First-principles data

Formula; Space group; Method; Formation energy [eV/atom]
NiPt2Cu5; Pmmm; PET-OMat-S (machine-learned potential); -0.08